First-principles data

At the r2SCAN level, monteponite (CdO) shows a net magnetic moment μ of 0.00 μB/atom.